Computed values

Compound  Space group  Case  Method  Remark  Result
Ba2AgAuBi2  P-6m2  1 + 1 superlattice  PBE  -  ρ_calc 8.100 g/cm³; average nearest-neighbor distance 3.163 angstrom; lattice constant a 4.992 angstrom; lattice constant c 9.474 angstrom; mean Ag–neighbor distance (3 nearest neighbors) 2.882 angstrom; mean Au–neighbor distance (3 nearest neighbors) 2.882 angstrom
MgScAu₆  P-6m2  SL with (m, n) = (1, 1)  r2SCAN  -  ρ_calc 14.67 g/cm³; average nearest-neighbor distance 2.900 angstrom; lattice constant a 5.828 angstrom; lattice constant c 4.815 angstrom; mean Sc–neighbor distance (12 nearest neighbors) 2.923 angstrom; mean Mg–neighbor distance (12 nearest neighbors) 2.921 angstrom
CsKSn₂I₆  P4/mmm  SL with (m, n) = (1, 1)  PBE  -  ρ_calc 3.917 g/cm³; average nearest-neighbor distance 3.393 angstrom; lattice constant a 6.284 angstrom; lattice constant c 12.57 angstrom; mean Cs–neighbor distance (12 nearest neighbors) 4.487 angstrom; mean K–neighbor distance (12 nearest neighbors) 4.400 angstrom
MnFeC₂O₆  R-3  SL with (m, n) = (1, 1)  PBEsol  not the ground state  ρ_calc 3.928 g/cm³; average nearest-neighbor distance 1.462 angstrom; lattice constant a 4.714 angstrom; lattice constant c 15.21 angstrom; mean Fe–neighbor distance (6 nearest neighbors) 2.114 angstrom; mean Mn–neighbor distance (6 nearest neighbors) 2.174 angstrom
TaSbNb₂C₂S₂  Pmm2  SL with (m, n) = (1, 1)  PBEsol  -  ρ_calc 8.074 g/cm³; average nearest-neighbor distance 2.334 angstrom; lattice constant a 3.069 angstrom; cell parameter along the b axis 3.111 angstrom; lattice constant c 12.42 angstrom; mean Ta–neighbor distance (6 nearest neighbors) 2.371 angstrom
Al₂Ga₂PAs₂Sb  Amm2  SL with (m, n) = (1, 1)  PBE  -  ρ_calc 4.208 g/cm³; average nearest-neighbor distance 2.464 angstrom; lattice constant a 4.106 angstrom; cell parameter along the b axis 8.218 angstrom; lattice constant c 11.60 angstrom; mean Ga–neighbor distance (4 nearest neighbors) 2.518 angstrom
Ta₄MoWCo₂  P4/mmm  SL with (m, n) = (1, 1)  PBE  -  ρ_calc 14.72 g/cm³; average nearest-neighbor distance 2.737 angstrom; lattice constant a 4.471 angstrom; lattice constant c 6.326 angstrom; mean Mo–neighbor distance (8 nearest neighbors) 2.736 angstrom; mean W–neighbor distance (8 nearest neighbors) 2.741 angstrom
ordered Zr₀.₅Ti₀.₅  P-6m2  SL with (m, n) = (1, 1)  PBEsol  -  ρ_calc 5.877 g/cm³; average nearest-neighbor distance 3.002 angstrom; lattice constant a 3.057 angstrom; lattice constant c 4.857 angstrom; mean Zr–neighbor distance (12 nearest neighbors) 3.029 angstrom; mean Ti–neighbor distance (12 nearest neighbors) 3.029 angstrom
FeHgSb₂  P-3m1  -  PBEsol  -  ρ_calc 9.640 g/cm³; average nearest-neighbor distance 2.667 angstrom; lattice constant a 4.260 angstrom; lattice constant c 5.478 angstrom; mean Hg–neighbor distance (8 nearest neighbors) 2.959 angstrom
In₂AlBN₄  P3m1  SL with (m, n) = (1, 1)  PBE  -  ρ_calc 5.563 g/cm³; average nearest-neighbor distance 1.841 angstrom; lattice constant a 3.228 angstrom; lattice constant c 10.70 angstrom; mean Al–neighbor distance (4 nearest neighbors) 1.936 angstrom; mean B–neighbor distance (4 nearest neighbors) 1.820 angstrom
ordered GeS₀.₅Se₀.₅  Cm  -  PBEsol  -  ρ_calc 5.198 g/cm³; average nearest-neighbor distance 2.586 angstrom; lattice constant a 6.799 angstrom; cell parameter along the b axis 3.839 angstrom; lattice constant c 6.636 angstrom; β (conventional cell) 109.1 degrees
Fe₂CoPt₃NiRh  Pm  SL with (m, n) = (2, 2)  PBE  -  ρ_calc 14.08 g/cm³; average nearest-neighbor distance 2.621 angstrom; lattice constant a 7.545 angstrom; cell parameter along the b axis 3.777 angstrom; lattice constant c 7.595 angstrom; β (conventional cell) 90.19 degrees
ordered PdGe₀.₅Si₀.₅  Pmc2₁  -  r2SCAN  -  ρ_calc 8.411 g/cm³; average nearest-neighbor distance 2.458 angstrom; lattice constant a 3.532 angstrom; cell parameter along the b axis 6.203 angstrom; lattice constant c 5.651 angstrom; mean Pd–neighbor distance (10 nearest neighbors) 2.703 angstrom
TiSnSi₂Ge₄  P-42m  SL with (m, n) = (1, 1)  PBE  -  ρ_calc 4.350 g/cm³; average nearest-neighbor distance 2.474 angstrom; lattice constant a 5.573 angstrom; lattice constant c 6.309 angstrom; mean Sn–neighbor distance (4 nearest neighbors) 2.747 angstrom; mean Ti–neighbor distance (4 nearest neighbors) 2.541 angstrom
Fe₂CoRhN  P4/mmm  SL with (m, n) = (1, 1)  PBE  -  ρ_calc 8.489 g/cm³; average nearest-neighbor distance 2.049 angstrom; lattice constant a 3.836 angstrom; lattice constant c 7.645 angstrom; mean Co–neighbor distance (2 nearest neighbors) 2.228 angstrom; mean Rh–neighbor distance (2 nearest neighbors) 2.352 angstrom
CuAu-ordered GaAs₀.₅P₀.₅  -  SL with (m, n) = (1, 1)  r2SCAN  -  ρ_calc 4.747 g/cm³; average nearest-neighbor distance 2.393 angstrom; lattice constant a 3.929 angstrom; lattice constant c 5.559 angstrom; mean P–neighbor distance (4 nearest neighbors) 2.379 angstrom; mean As–neighbor distance (4 nearest neighbors) 2.434 angstrom
TiSiS₄  Cmmm  -  PBEsol  -  ρ_calc 3.177 g/cm³; average nearest-neighbor distance 2.294 angstrom; lattice constant a 7.935 angstrom; cell parameter along the b axis 8.064 angstrom; lattice constant c 3.336 angstrom; mean Si–neighbor distance (6 nearest neighbors) 2.287 angstrom
HfSnGeSiO8  Cmmm  2 + 2 superlattice  r2SCAN  -  ρ_calc 7.005 g/cm³; average nearest-neighbor distance 1.863 angstrom; lattice constant a 6.377 angstrom; cell parameter along the b axis 6.515 angstrom; lattice constant c 12.00 angstrom; mean Sn–neighbor distance (6 nearest neighbors) 2.048 angstrom
NbMoSSe₃  Pmm2  -  r²SCAN+rVV10  -  ρ_calc 6.097 g/cm³; average nearest-neighbor distance 2.503 angstrom; lattice constant a 3.363 angstrom; cell parameter along the b axis 12.75 angstrom; lattice constant c 5.817 angstrom; mean Mo–neighbor distance (6 nearest neighbors) 2.521 angstrom
ScInGaAlO6  R3  2 + 2 superlattice  PBE  -  ρ_calc 5.438 g/cm³; average nearest-neighbor distance 1.964 angstrom; lattice constant a 5.211 angstrom; lattice constant c 27.46 angstrom; mean In–neighbor distance (6 nearest neighbors) 2.195 angstrom; mean Sc–neighbor distance (6 nearest neighbors) 2.140 angstrom
DyLuIr₆B₄  P6/mmm  SL with (m, n) = (1, 1)  PBEsol  doubtful: differences from other cells or methods may come from unequal k-meshes, smearings or other settings  ρ_calc 16.18 g/cm³; average nearest-neighbor distance 2.353 angstrom; lattice constant c 6.249 angstrom; mean Dy–neighbor distance (20 nearest neighbors) 3.119 angstrom; mean Lu–neighbor distance (20 nearest neighbors) 3.114 angstrom
ordered TiSe₀.₅S₀.₅  P2₁/c  SL with (m, n) = (2, 2)  PBEsol  -  ρ_calc 5.468 g/cm³; average nearest-neighbor distance 2.441 angstrom; lattice constant a 6.700 angstrom; cell parameter along the b axis 5.926 angstrom; lattice constant c 6.326 angstrom; β (conventional cell) 90.06 degrees
WMoSeSTe2  P3m1  2 + 2 superlattice  rev-vdW-DF2  -  ρ_calc 8.128 g/cm³; average nearest-neighbor distance 2.573 angstrom; lattice constant a 3.382 angstrom; lattice constant c 26.65 angstrom; mean Se–neighbor distance (3 nearest neighbors) 2.548 angstrom; mean S–neighbor distance (3 nearest neighbors) 2.444 angstrom
CoNiSi₂Ge₂  P4/mmm  SL with (m, n) = (2, 2)  PBE  -  ρ_calc 6.215 g/cm³; average nearest-neighbor distance 2.383 angstrom; lattice constant a 3.917 angstrom; lattice constant c 11.11 angstrom; mean Si–neighbor distance (10 nearest neighbors) 2.587 angstrom; mean Ge–neighbor distance (10 nearest neighbors) 2.662 angstrom